{"formula": "one N atom on free-standing monolayer 1H-MoS₂ with O in place of one S of the upper face", "xc": "r2SCAN+rVV10", "remark": "barely checked against measurements; bonds of the sheet break open", "E(adsorbed) − E(sheet) − ½E(N₂), deepest site [eV]": 3.51, "lowest-energy-site energy relative to adsorption on the pristine layer [eV]": -0.15}